With r2SCAN, we obtain for LiLa4RhO8 (space group Cmmm) a maximum spin polarization of the current over all directions of 0.0 %, a largest altermagnetic band splitting of 0.00 eV and an average altermagnetic spin splitting of 0.000 eV.

Calculations on Ca2FeTcO6 (space group P21/c) with r2SCAN yield a maximum spin polarization of the current over all directions of 0.0 %, a largest altermagnetic band splitting of 0.00 eV, an average altermagnetic spin splitting of 0.000 eV and an altermagnetic (AM) stabilisation energy ΔE = min(E$_{non}$-AM) − min(E$_{AM}$) of -41.9 meV per magnetic atom.

With r2SCAN+U, we obtain for monoclinic Mn$_2$O$_3$(OH) (space group Cc, no. 9) a maximum spin polarization of the current over all directions of 0.0 %, a largest altermagnetic band splitting of 0.00 eV, an average altermagnetic spin splitting of 0.000 eV and an altermagnetic (AM) stabilisation energy ΔE = min(E$_{non}$-AM) − min(E$_{AM}$) of -51.9 meV per magnetic atom.

Calculations on orthorhombic MnCr$_2$I$_6$ (space group Pnnm, no. 58) with r2SCAN+U+rVV10 yield a maximum spin polarization of the current over all directions of 0.0 %, a largest altermagnetic band splitting of 0.00 eV, an average altermagnetic spin splitting of 0.000 eV and an altermagnetic (AM) stabilisation energy ΔE = min(E$_{non}$-AM) − min(E$_{AM}$) of -15.1 meV per magnetic atom.

Calculations on CsAgCrF6 (space group Imma) with r2SCAN+rVV10 yield a maximum spin polarization of the current over all directions of 0.0 %, a largest altermagnetic band splitting of 0.00 eV, an average altermagnetic spin splitting of 0.000 eV and an altermagnetic (AM) stabilisation energy ΔE = min(E$_{non}$-AM) − min(E$_{AM}$) of -59.8 meV per magnetic atom.

Calculations on AlRuO4 (space group C2/m) with r2SCAN+rVV10 yield a maximum spin polarization of the current over all directions of 0.0 %, a largest altermagnetic band splitting of 0.00 eV and an average altermagnetic spin splitting of 0.000 eV.

Calculations on tetragonal Fe$_2$Ga$_9$ (space group I4/mmm, no. 139) with r2SCAN yield a maximum spin polarization of the current over all directions of 24 %, a largest altermagnetic band splitting of 0.67 eV, an average altermagnetic spin splitting of 0.125 eV and an altermagnetic (AM) stabilisation energy ΔE = min(E$_{non}$-AM) − min(E$_{AM}$) of 26.5 meV per magnetic atom.

With r2SCAN, we obtain for orthorhombic iron monotelluride (FeTe) (space group Amm2, no. 38) a maximum spin polarization of the current over all directions of 0.0 %, a largest altermagnetic band splitting of 0.00 eV, an average altermagnetic spin splitting of 0.000 eV and an altermagnetic (AM) stabilisation energy ΔE = min(E$_{non}$-AM) − min(E$_{AM}$) of -270.8 meV per magnetic atom.

With r2SCAN+U, we obtain for tetragonal iron(II) aluminate (FeAl$_2$O$_4$) (space group I4$_1$/amd, no. 141) a maximum spin polarization of the current over all directions of 0.0 %, a largest altermagnetic band splitting of 0.00 eV and an average altermagnetic spin splitting of 0.000 eV.

Calculations on tetragonal MgMn$_2$GeN (space group P4/mmm, no. 123) with r2SCAN yield a maximum spin polarization of the current over all directions of 26 %, a largest altermagnetic band splitting of 1.87 eV, an average altermagnetic spin splitting of 0.539 eV and an altermagnetic (AM) stabilisation energy ΔE = min(E$_{non}$-AM) − min(E$_{AM}$) of 50.9 meV per magnetic atom.

Calculations on trigonal Zn$_4$CoO$_5$ (space group P3m1, no. 156) with r2SCAN+U yield a maximum spin polarization of the current over all directions of 0.0 %, a largest altermagnetic band splitting of 0.00 eV and an average altermagnetic spin splitting of 0.000 eV.

Calculations on MnO (space group P42/mnm) with r2SCAN+U yield a maximum spin polarization of the current over all directions of 0.0 %, a largest altermagnetic band splitting of 0.00 eV, an average altermagnetic spin splitting of 0.000 eV and an altermagnetic (AM) stabilisation energy ΔE = min(E$_{non}$-AM) − min(E$_{AM}$) of -3.7 meV per magnetic atom.

With r2SCAN+U, we obtain for wurtzite cobalt monoxide (space group P6$_3$mc, no. 186) a maximum spin polarization of the current over all directions of 0.0 %, a largest altermagnetic band splitting of 0.00 eV, an average altermagnetic spin splitting of 0.000 eV and an altermagnetic (AM) stabilisation energy ΔE = min(E$_{non}$-AM) − min(E$_{AM}$) of -34.0 meV per magnetic atom.

Calculations on Sr2Cu3O4Cl2 (space group I4/mmm) with r2SCAN+rVV10 yield a maximum spin polarization of the current over all directions of 0.0 %, a largest altermagnetic band splitting of 0.00 eV and an average altermagnetic spin splitting of 0.000 eV.

With r2SCAN+U, we obtain for monoclinic Na$_2$CrCl$_4$ (space group P2$_1$/c, no. 14) a maximum spin polarization of the current over all directions of 0.0 %, a largest altermagnetic band splitting of 0.00 eV, an average altermagnetic spin splitting of 0.000 eV and an altermagnetic (AM) stabilisation energy ΔE = min(E$_{non}$-AM) − min(E$_{AM}$) of -1.8 meV per magnetic atom.

Calculations on monoclinic NiTeO$_4$ (space group P2$_1$/c, no. 14) with r2SCAN yield a maximum spin polarization of the current over all directions of 0.0 %, a largest altermagnetic band splitting of 0.00 eV, an average altermagnetic spin splitting of 0.000 eV and an altermagnetic (AM) stabilisation energy ΔE = min(E$_{non}$-AM) − min(E$_{AM}$) of -8.6 meV per magnetic atom.

With r2SCAN, we obtain for NiTc2O8 (space group P-3) a maximum spin polarization of the current over all directions of 0.0 %, a largest altermagnetic band splitting of 0.00 eV and an average altermagnetic spin splitting of 0.000 eV.

With r2SCAN, we obtain for monoclinic CuMnO(PO$_4$) (space group C2/c, no. 15) a maximum spin polarization of the current over all directions of 0.0 %, a largest altermagnetic band splitting of 0.00 eV, an average altermagnetic spin splitting of 0.000 eV and an altermagnetic (AM) stabilisation energy ΔE = min(E$_{non}$-AM) − min(E$_{AM}$) of -10.9 meV per magnetic atom.

With r2SCAN, we obtain for orthorhombic MnAs$_2$ (space group I2$_1$2$_1$2$_1$, no. 24) a maximum spin polarization of the current over all directions of 0.0 %, a largest altermagnetic band splitting of 0.00 eV, an average altermagnetic spin splitting of 0.000 eV and an altermagnetic (AM) stabilisation energy ΔE = min(E$_{non}$-AM) − min(E$_{AM}$) of -7.8 meV per magnetic atom.

With r2SCAN+U, we obtain for monoclinic RbMnF$_4$ (space group P2$_1$/c, no. 14) a maximum spin polarization of the current over all directions of 0.0 %, a largest altermagnetic band splitting of 0.00 eV, an average altermagnetic spin splitting of 0.000 eV and an altermagnetic (AM) stabilisation energy ΔE = min(E$_{non}$-AM) − min(E$_{AM}$) of -27.5 meV per magnetic atom.

Calculations on cubic K$_2$LiCuF$_6$ (space group Fm$\bar{3}$m, no. 225) with r2SCAN yield a maximum spin polarization of the current over all directions of 0.0 %, a largest altermagnetic band splitting of 0.00 eV and an average altermagnetic spin splitting of 0.000 eV.

Calculations on hexagonal cesium trichlorovanadate(II) (CsVCl$_3$) (space group P6$_3$/mmc, no. 194) with r2SCAN+U yield a maximum spin polarization of the current over all directions of 0.0 %, a largest altermagnetic band splitting of 0.00 eV, an average altermagnetic spin splitting of 0.000 eV and an altermagnetic (AM) stabilisation energy ΔE = min(E$_{non}$-AM) − min(E$_{AM}$) of -0.2 meV per magnetic atom.

With r2SCAN+U, we obtain for tetragonal LiNiCrF$_6$ (space group P4$_2$nm, no. 102) a maximum spin polarization of the current over all directions of 0.0 %, a largest altermagnetic band splitting of 0.00 eV, an average altermagnetic spin splitting of 0.000 eV and an altermagnetic (AM) stabilisation energy ΔE = min(E$_{non}$-AM) − min(E$_{AM}$) of -0.6 meV per magnetic atom.

Calculations on orthorhombic CoCrO(PO$_4$) (space group Imma, no. 74) with r2SCAN+U yield a maximum spin polarization of the current over all directions of 0.0 %, a largest altermagnetic band splitting of 0.00 eV, an average altermagnetic spin splitting of 0.000 eV and an altermagnetic (AM) stabilisation energy ΔE = min(E$_{non}$-AM) − min(E$_{AM}$) of -3.0 meV per magnetic atom.